First-principles data

[r2SCAN] Sn2V2CGe3 [Pmm2], on the lattice of Sn2Si2CGe3: density of states N(E) averaged over approximately EF ± 0.2 eV = 0.544 states/eV per atom, electron spin polarization in an energy window around EF = 53.31 %, maximum atom-resolved spin moment = 1.685 μ_B
[LAK] monoclinic GeSe2Sr [Cm, No. 8]: hole conductivity effective mass (directional harmonic mean) = 0.379 mₑ
[PBEsol] tetragonal ordered Cd0.8Mg0.2S [I-4m2, No. 119]: effective mass of electrons = 0.15 mₑ
[r2SCAN] monoclinic IrNaSSe [Cm, No. 8]: mean atomic volume = 19.1 Å3/atom
[HISS] tetragonal Cu3IrPt2 [P4/mmm, No. 123]: calculated band gap = 0.00 eV
[PET-OMat-S (machine-learned potential)] orthorhombic ordered Mo1.5W0.5N [Pmm2, No. 25], uniaxial ε_[001] = +2%, ε⊥ = 0 (remark: without LO-TO splitting): maximum zone-center phonon frequency (no LO-TO splitting) = 540 1/cm
[PBEsol] tetragonal Cs2SnSrTe4 [I-42m, No. 121]: hole conductivity effective mass (directional harmonic mean) = 0.543 mₑ, Voigt–Reuss–Hill shear modulus = 4.64 GPa, Young's modulus (Voigt–Reuss–Hill average) = 12.61 GPa, C11 = 26.97 GPa, C12 = 5.24 GPa
[PBEsol] Mg3N2 [R-3c]: maximum phonon frequency at Γ (simulation cell) = 550.0 1/cm
[WC] Nd2AuZnSi2 [P-6m2]: net magnetic moment μ = 1.20 μ_B/atom
[PBEsol] Co2Ir [P-6m2] (remark: not the ground state): density of states N(E) averaged over approximately EF ± 0.2 eV = 1.321 states/eV per atom, electron spin polarization in an energy window around EF = 5.60 %, Voigt–Reuss–Hill shear modulus = 138.8 GPa, Young's modulus (Voigt–Reuss–Hill average) = 353.9 GPa, C11 = 504.8 GPa, C12 = 192.4 GPa
[rVV10] Pd2PtTeS4Se [P1]: formation enthalpy = -0.32 eV atom⁻¹
[r2SCAN+rVV10] TlNbOBr4 [C2], +5.4% shear strain between [010] and [100] (remark: without LO-TO splitting): maximum zone-center phonon frequency (no LO-TO splitting) = 697 1/cm